Task: estimate the mBEEF result for a neutral Cl vacancy (8-fold site) in Gd2NCl3 [Pbcn] (24-atom cell) (remark: doubtful).
Answer: total magnetic moment per cell 57 μB